First-principles data

Q: What does PBEsol give for LiSrAlIn2P4 [P-42m] (remark: doubtful)?
A: The reciprocal of the direction-averaged inverse hole effective mass is 0.924 m₀.

Q: What does r2SCAN give for a two-dimensional (2D) nanosheet of In3AlGa2Se4Te2?
A: The reciprocal of the direction-averaged inverse hole effective mass is 0.284 m₀ and the ΔE_mix vs. isostructural 2D In3Ga3Se4Te2 and 2D In3Al3Se4Te2 is -3.135 meV atom⁻¹.